DFT results

the reaction CCHCO* → CHC* + CO* on Rh(111) by rev-vdW-DF2 (remark: this method missed its lab check) -> forward activation barrier from the adsorbed reactant 0.63 eV
the reaction CH2N* → HCN* + H* on Si-terminated tetragonal MoSi2(112) by RPBE//rev-vdW-DF2 (remark: the barrier may be too low, as DFT didn't follow the whole path) -> forward activation barrier from the adsorbed reactant 1.40 eV
CH3C(C)CCH* → CH3CC* + CHC* on Ru(0001) by r2SCAN+rVV10//rev-vdW-DF2 (remark: the same calculation in rev-vdW-DF2 missed its lab check) -> forward activation barrier from the adsorbed reactant 1.25 eV
reaction CH2C(CH)C(CH2)CH2* → CH2C(CH2)C(CH)CH* + H* on Ru/Si-terminated CsCl-type RuSi(110) by optB88-vdW//rev-vdW-DF2 (remark: the same calculation in rev-vdW-DF2 missed its lab check) -> forward activation barrier from the adsorbed reactant 0.73 eV